Simulation summary

r²SCAN+rVV10 gives HBr adsorbed on hydroxylated hexagonal La2O3(0001), with 10.0 OH per nm² (coverage 0.83 per nm², intact) (remark: one of several forms of this termination; the surface is metastable, as it has a lower form; at best metastable, as a reacted form is lower in r2SCAN+rVV10) a min. d(Br–La), adsorbate Br to surface La of 3.72 Å and a largest Δr(Br–H) upon adsorption of 0.010 Å.